DFT results

crystal, space group, functional, mean atomic volume [Å3/atom]
Y2O(SeO3)2, I4/m, r2SCAN meta-GGA, 17.5